Within HSE06+D3(BJ), a nanosheet of HfSeTe (space group Cm) (1 ML) is found to have an EA of 4.70 eV.
Zr5CuSb3 (space group P6_3/mcm) was studied in HISS, where its average DOS within approximately ±0.4 eV of the Fermi level equals 0.437 states/eV per atom.
Within LDA, a (001)-oriented Cr2ZrS4 surface (space group C2/m) (10.8 Å thick film) is found to have a work function of 4.65 eV.
Within HSE06, Hf replacing Sc (next to 12 Al, 1 La and 3 Sc) in LaSc3Al8 (space group P3m1) (1 out of 9) is found to have an average DOS within approximately ±0.4 eV of the Fermi level of 0.438 states/eV per atom.
Ba2NiBiO6 (space group Fm-3m) was studied in r2SCAN, where its lattice parameter a equals 8.167 Å.
The (100) facet of indium tantalate (InTaO4) (space group Cmmm) (16.9 Å thick film) was studied in HISS, where its EA equals 5.70 eV.
Within SevenNet-0 (machine-learned potential), Au7In2Ga2 (space group C2/m) is found to have a volume of 20.5 Å³ per atom.
A neutral vacant Zn site in Y4Au3Zn (space group P4/mmm) (pure-element reservoirs, 32-atom supercell) was studied in BEEF-vdW (remark: doubtful: it includes the strain energy of another functional's geometry), where its defect formation enthalpy ΔH_f equals 1.43 eV.
Within r2SCAN, the (110) surface of LiTaIrAl (space group F-43m) (19.4 Å film) is found to have an E_surf of 2.47 J/m2.
A (101) surface slab of EuRu2As2 (around 8 angstroms thick, outermost arsenic swapped out for phosphorus) was studied in PBEsol, where its mean distance to the closest neighbouring atom equals 2.463 Å, its thickness between the outermost atoms equals 6.437 Å and its shortest interatomic distance between a substituted site and the remainder of the film equals 2.270 Å.
Within SevenNet-0 (machine-learned potential), Ge replacing Pb in Th5Pb3 (space group P6_3/mcm) (1 out of 12) is found to have a ΔE_sub of -0.86 eV.
Within PBEsol, a (110)-oriented CrPd8 surface (space group I4/mmm) (11.6 Å thick film) (remark: not the ground state) is found to have a work function of 5.09 eV.
Within PBEsol, a (001) surface slab of CaCrO3 (film thickness ~8 Å) (remark: not the ground state) is found to have a magnetization M of 0.40 μ_B/atom.
Within HSE06, vanadium replacing Sn in stannite-type Cu2HgSnTe4 (1 out of 4) (remark: doubtful: it includes the strain energy of another functional's geometry) is found to have a ΔE_sub of -0.13 eV.
Within PBEsol, a neutral vacant Zn site (next to 3 S and 1 Te) in Zn3S2Te (space group Imm2) (30-atom simulation cell) (remark: doubtful) is found to have a net spin magnetic moment per cell of 0.289 Bohr magnetons and a highest spin magnetic moment among all atomic sites of 0.044 Bohr magnetons.
Zr2O (space group P4_2/mnm) was studied in r2SCAN+D3(BJ)-ATM, where its average DOS within approximately ±0.4 eV of the Fermi level equals 0.510 states/eV per atom.
Within HSE06, Ge replacing O (site 2 of 3) in barium metaniobate (BaNb2O6) (space group Pbam) (1 out of 24) is found to have a ΔE_sub of 7.95 eV.
Within PBEsol+SOC, CrRuIrGa (space group F-43m) (remark: not the ground state) is found to have a magnetization M of 0.51 μ_B/atom.
a (010)-oriented ScBiS2 surface (space group C2/c) (5.5 Å thick film) was studied in r2SCAN, where its mean distance to the closest neighbouring atom equals 2.555 Å, its slab thickness d between the centres of the outermost atoms equals 3.805 Å and its shortest interatomic contact equals 2.451 Å.
Within r2SCAN, a (100)-oriented DyNi2P2 surface (space group I4/mmm) (3.8 Å thick film) (remark: doubtful: the cell isn't fully relaxed) is found to have an E_surf of 1.48 J/m2.
Within HSE03, neutral Ru on the Rh site (next to 2 Pt, 4 Rh and 6 Ru) in Ru5Rh4Pt (space group Pm) (40-atom simulation cell) is found to have an average DOS within approximately ±0.4 eV of the Fermi level of 0.954 states/eV per atom.
A neutral vacant Mo site in Mo4Cr5 (space group I4/mmm) (27-atom simulation cell) was studied in SCAN, where its average DOS within approximately ±0.4 eV of the Fermi level equals 0.750 states/eV per atom.
ZrIn2Al (space group I4/mmm) was studied in SCAN+rVV10, where its average DOS within approximately ±0.2 eV of the Fermi level equals 0.323 states/eV per atom and its mean carrier speed at the Fermi energy equals 6.810 10⁵ m/s.
Within PBEsol, the (100) facet of sodium cyanamide (Na2CN2) (space group C2/m) (11.8 Å thick film) is found to have an E_surf of 0.60 J/m2.